| Compound | Symmetry | System | Functional | Remark | Result |
|---|---|---|---|---|---|
| KBi2 | I41/amd | Sr substituting for K, under +3.6% of biaxial strain in the (001) plane, 25% Sr | LAK | doubtful | D(E) averaged from about 0.4 eV below to about 0.4 eV above EF 0.505 states/eV per atom |
| TaWN2 | Pmm2 | neutral Ta-on-W antisite, 32-atom cell | GGA-PBE | - | D(E) averaged from about 0.4 eV below to about 0.4 eV above EF 0.368 states/eV per atom |
| Si2CGe | P-4m2 | - | GFN1-xTB (tight binding) | - | D(E) averaged from about 0.4 eV below to about 0.4 eV above EF 0.105 states/eV per atom |
| SnGe3 | P-4m2 | - | GGA-PBE | - | D(E) averaged from about 0.4 eV below to about 0.4 eV above EF 0.086 states/eV per atom; mixing enthalpy (reference states: Ge and Sn, both in space group Fd-3m) 41.84 meV atom⁻¹ |
| TiVSiGe | Pmm2 | In substituting for Si, 25% In | GGA-PBEsol | - | D(E) averaged from about 0.4 eV below to about 0.4 eV above EF 0.775 states/eV per atom |
| Ni4CuAl5 | P4/m | neutral Ni vacancy, 30-atom cell | GGA-PBEsol | - | D(E) averaged from about 0.4 eV below to about 0.4 eV above EF 0.352 states/eV per atom |
| Ag2Cu2Al | R3m | - | revTPSS | - | D(E) averaged from about 0.4 eV below to about 0.4 eV above EF 0.285 states/eV per atom |
| Mg | Fm-3m | Sn substituting for Mg, 1 in 27 | GGA-PBE | doubtful: the k-mesh, or the interpolation on it, may be too coarse | D(E) averaged from about 0.4 eV below to about 0.4 eV above EF 0.372 states/eV per atom |
| Ti3Rh5 | Pbam | - | GGA-PBE | doubtful: the average over energy may be far from the value at the Fermi level itself, and can even change the other way | D(E) averaged from about 0.4 eV below to about 0.4 eV above EF 0.541 states/eV per atom |
| Hf2ZrCN2 | Fmm2 | - | GGA-PBE | - | D(E) averaged from about 0.4 eV below to about 0.4 eV above EF 0.226 states/eV per atom |
| NbWS2Se2 | P3m1 | Sb substituting for Se (next to 3 Nb), 25% Sb | r²SCAN | - | D(E) averaged from about 0.4 eV below to about 0.4 eV above EF 0.312 states/eV per atom |
| Zr4Al3 | Cmmm | neutral Zr vacancy (8-fold site), 28-atom cell | rSCAN | - | D(E) averaged from about 0.4 eV below to about 0.4 eV above EF 0.641 states/eV per atom |
| Ga2NP | P3m1 | Ge substituting for Ga (next to 1 N), 1 in 18 | AM05 | - | D(E) averaged from about 0.4 eV below to about 0.4 eV above EF 0.061 states/eV per atom |
| Hf2V2GeSi | P4mm | Zr substituting for vanadium, 1 in 8 | GGA-PBEsol | - | D(E) averaged from about 0.4 eV below to about 0.4 eV above EF 0.495 states/eV per atom |
| HfAl | P4/mmm | - | GGA-PBEsol | - | D(E) averaged from about 0.4 eV below to about 0.4 eV above EF 0.713 states/eV per atom |
| Cu3Sn | P63/mmc | Zn substituting for Sn, 1 in 6 | r²SCAN | - | D(E) averaged from about 0.4 eV below to about 0.4 eV above EF 0.273 states/eV per atom |
| HfZrNbS6 | Cm | - | DFT-LDA | doubtful | D(E) averaged from about 0.4 eV below to about 0.4 eV above EF 0.319 states/eV per atom |
| Si7C | C2/m | neutral Si vacancy (site 1 of 7), 32-atom cell | optB88-vdW | - | D(E) averaged from about 0.4 eV below to about 0.4 eV above EF 0.139 states/eV per atom |
| Sn2Ge3Si7 | P3m1 | - | DFT-LDA | - | D(E) averaged from about 0.4 eV below to about 0.4 eV above EF 0.128 states/eV per atom |
| CaAu2Cd | Fm-3m | Zn substituting for Au, 1 in 16 | DFT-LDA | - | D(E) averaged from about 0.4 eV below to about 0.4 eV above EF 0.376 states/eV per atom |
| hexagonal Mn3Sn | P63/mmc | Ga substituting for Sn, 1 in 6 | DFT-LDA | - | D(E) averaged from about 0.4 eV below to about 0.4 eV above EF 0.977 states/eV per atom; DOS spin polarization near EF -41.89 %; total magnetic moment per cell 61.47 μB; largest single-site spin moment (m_max) 3.575 μB |
| B2 SrCd | - | - | r²SCAN | - | D(E) averaged from about 0.4 eV below to about 0.4 eV above EF 0.704 states/eV per atom |
| TaS2 | - | neutral S-on-Ta antisite defect in a sheet, 36-atom cell | GGA-PBE | - | D(E) averaged from about 0.4 eV below to about 0.4 eV above EF 0.487 states/eV per atom |
| Ti4Ge2Ni3Si3 | C2 | - | optB88-vdW | - | D(E) averaged from about 0.4 eV below to about 0.4 eV above EF 0.784 states/eV per atom |
| B2 NiAl | Pm-3m | neutral N interstitial, 32-atom cell | GGA-PBEsol | - | D(E) averaged from about 0.4 eV below to about 0.4 eV above EF 0.398 states/eV per atom |
| C15 TaCo2 | - | - | rSCAN | - | D(E) averaged from about 0.4 eV below to about 0.4 eV above EF 1.002 states/eV per atom; DOS spin polarization near EF 1.37 %; largest single-site spin moment (m_max) 1.402 μB |
| Ti2GeSi3 | C2221 | As substituting for Ge, 1 in 4 | RPBE | - | D(E) averaged from about 0.4 eV below to about 0.4 eV above EF 0.321 states/eV per atom |
| Si4GeC | Pm | Ga substituting for Si (site 7 of 8), 1 in 24 | GFN1-xTB (tight binding) | - | D(E) averaged from about 0.4 eV below to about 0.4 eV above EF 0.254 states/eV per atom |
| MoTe2 | - | sheet | GGA-PBEsol | - | D(E) averaged from about 0.4 eV below to about 0.4 eV above EF 0.308 states/eV per atom |
| Cu6GaSn | P-6m2 | - | GGA-PBEsol | - | D(E) averaged from about 0.4 eV below to about 0.4 eV above EF 0.281 states/eV per atom |
| CoNi2Si6 | Immm | Al substituting for Si (next to 2 Co and 2 Ni), 1 in 24 | r2SCAN+SOC | - | D(E) averaged from about 0.4 eV below to about 0.4 eV above EF 0.149 states/eV per atom |
| Zr2Fe | I4/mcm | Mn substituting for Fe, 12.5% Mn | r²SCAN | - | D(E) averaged from about 0.4 eV below to about 0.4 eV above EF 1.015 states/eV per atom |